{"compound": "α-cristobalite SiO2(101) with 4.9 single silanols per nm²", "system": "band of the C-C stretch of CH bonded to two C and Ru (mixed with the skeletal bend at Ru bonded to five C and two O; the lower in wavenumber of 2 such; one mode per cell) at the reacting site after the step O-H* + RuCp2 → O-Ru(C5H5)* + CpH, 1.6 nm² cell", "method": "rev-vdW-DF2", "remark": "the product may have lower forms", "d_avg of the bonds involved in the stretching mode [Å]": 1.441}
{"compound": "4H-SiC(000-1) surface with each topmost C atom terminated by one H atom", "system": "etch step (*Si)3CH + H2O(g) → (*Si)3C(OH) + H2(g) (H2O replacing H), periodic slab with a lateral area of 0.98 nm²", "method": "transition-state theory on HSE06-D3(BJ)//r2SCAN+rVV10", "remark": "r2SCAN+rVV10 missed its lab check on barriers; a lower path may exist; on the hexagonally stacked one of this polytype's two terraces", "common logarithm of the rate in s⁻¹ per empty site for crossing the barrier from the gas at 1 Torr and 25 °C": -71.2, "common logarithm of the rate in s⁻¹ per empty site for crossing the barrier from the gas at 1 Torr and 250 °C": -39.4, "common logarithm of the rate in s⁻¹ per empty site for crossing the barrier from the gas at 1 Torr and 600 °C": -22.3, "log base 10 of the per-second reaction rate constant of the adsorbed species at 25 °C": -65.2}
{"compound": "surface reaction SiH3CH3_ads → CH3_ads + SiH3_ads over Mo(110)", "method": "optB88-vdW//rev-vdW-DF2", "remark": "the same calculation in rev-vdW-DF2 missed its lab check; it probably has a faster way to split", "reaction barrier measured from the adsorbed reactant [eV]": 0.53, "E_a,app (from the gas-phase reactant) [eV]": -1.35}
{"compound": "benzene adsorbed on Si(100)-(2×1), with one H on each dimer atom", "system": "coverage 0.85 per nm², intact", "method": "r2SCAN+rVV10", "nearest nonbonded approach of adsorbate C to surface H [Å]": 2.83}
{"compound": "amorphous HfO2 with 6.7 OH per nm²", "system": "C atom (bonded to 3 H and C) of intact adsorbed BuSH, coverage 0.84 per nm²", "method": "r2SCAN ΔSCF on r2SCAN+rVV10 geometries", "remark": "its lab check passed, but had no case like this; one small patch, and a learned potential made the glass", "C 1s binding energy (referenced to the vacuum level of the adsorbate-free surface, calibrated to one measured line) [eV]": 289.65}
{"compound": "scandium-doped ZrO2, monoclinic P21/c polymorph, 12.5% cation-site substitution, 3.12% of O sites vacant as compensation", "system": "zero pressure, one Zr28Sc4O62 SQS", "method": "PBEsol", "remark": "not checked against measurements", "mean electronic dielectric constant": 5.17}
{"compound": "bare Ir(111)", "system": "N atom (in C6H18HfN3; bonded to 2 C and Hf, and to Ir of the surface; one of 2 alike) of the adsorbed product of the step Hf(NMe2)4 → Hf(NMe2)3* + NMe2*, coverage 0.98 per nm²", "method": "PBEsol ΔSCF on r2SCAN+rVV10 geometries", "remark": "not checked against measurements; the product may have lower forms", "chemical shift of the nitrogen 1s binding energy relative to N with 2 C and one Hf as neighbours in TDMAH vapour, with the surface's pre-adsorption work function added [eV]": 1.28}
{"compound": "hydrogenated amorphous silicon nitride (SiN:H) with 20% H (modelled as Si44N62H26)", "system": "one NH3 molecule, at one cell's bottleneck, in a ring of 8 Si and 8 N atoms, centred 1.26 Å from the nearest atom of the undisturbed glass, closest contact H to N 1.48 Å", "method": "r2SCAN+rVV10", "remark": "the glass is a bond-switching model; for the intact gas, which may also react with the glass", "hop length [Å]": 4.3, "maximum net displacement of a glass atom in the jump over the barrier [Å]": 0.9, "ΔE‡ for that one hop from the shallower to the deeper site (coarser settings) [eV]": 1.37, "single-hop migration barrier from the deeper site (coarser settings) [eV]": 1.98}
{"compound": "aqueous-phase HF2⁻-induced scission of the silicon–oxygen bond in SiF3-OPO(OH)2 (a cluster representing phosphorus-doped silica glass)", "system": "3 additional explicit water molecules, 1 M etchant, associative mechanism", "method": "ωB97M-V/SMD//B3LYP-D4", "remark": "this method missed its lab check", "ΔE‡_elec(gas) contribution to ΔG‡ (25 °C) [kJ mol⁻¹]": 112.2, "continuum solvation term of the activation Gibbs energy ΔG‡ at 25 °C [kJ mol⁻¹]": -81.1, "ZPE part of the Gibbs barrier (25 °C) [kJ mol⁻¹]": 1.3, "thermal enthalpy contribution to the Gibbs free energy of activation at 25 °C [kJ mol⁻¹]": 1.3, "activation entropy term −TΔS‡ at 25 °C [kJ mol⁻¹]": -3.0}
{"compound": "the gas-phase dissociation TiOBr2 → TiOBr + Br", "method": "r2SCAN-D4//ωB97X-D3(BJ)", "remark": "not checked against measurements", "0 K bond dissociation energy [eV]": 4.11}
{"compound": "an adatom of Pd on free-standing monolayer 2H-MoTe2", "method": "HSE06", "stable charge state at midgap Fermi level [e]": 0.00, "sole stable charge state [e]": 0.00}
{"compound": "amorphous InGaZnO4 of low density (4.75 g/cm³)", "system": "O atom (bonded to 1 In and 2 Ga; 2.92 Å from the defect) at interstitial H (charge -1; as H on metal; nearest metals Zn at 1.7 Å, In at 2.1 Å, Zn at 2.9 Å, In at 2.9 Å and Ga at 3.3 Å)", "method": "HSE06 on r2SCAN geometries", "remark": "such values missed their lab check; a learned potential made the glass; usually not the lowest form at this charge", "oxygen-17 quadrupolar coupling C_Q [MHz]": 5.44}
{"compound": "gas-phase electron-impact dissociative ionization Zn(OH) + e⁻ → Zn⁺ + OH + 2e⁻", "method": "B2GP-PLYP-D3(BJ)//ωB97X-D3(BJ)", "remark": "not checked against measurements", "0 K thermochemical limit for the reaction [eV]": 11.09}
{"compound": "an isolated pair of neutral K and Hf atoms", "system": "lowest electronic state found, classical scattering by the repulsive part of the potential, Hf striking K at rest, by laboratory energy", "method": "scalar-relativistic r2SCAN", "remark": "not checked against measurements", "S_n(E = 557 eV) [eV Å²]": 711, "S_n(E = 1670 eV) [eV Å²]": 1290, "S_n(E = 5565 eV) [eV Å²]": 2300, "S_n(E = 16695 eV) [eV Å²]": 3590}
{"compound": "In4AsP3", "space_group": "#215", "system": "Ta interstitial defect, ordered phase of the alloy, optimal growth conditions for incorporation, Ta chemical potential -1.38 eV relative to its elemental reference", "method": "r2SCAN+rVV10 with HSE06 band edges", "remark": "a lower state may be missing; an unsure finite-size correction; not checked against measurements", "formation energy (charge +5, Fermi level at VBM) [eV]": 2.45, "formation energy (charge +4, Fermi level at VBM) [eV]": 2.67, "formation energy (charge +3, Fermi level at VBM) [eV]": 3.05}
{"compound": "gas-phase ion-pair formation e⁻ + Zr(NH2)(NMe2)2 → Zr(NMe2)2⁺ + NH2⁻ + e⁻", "method": "PBE0-D3(BJ)//ωB97X-D3(BJ)", "remark": "not checked against measurements", "0 K thermochemical limit for the reaction [eV]": 9.25}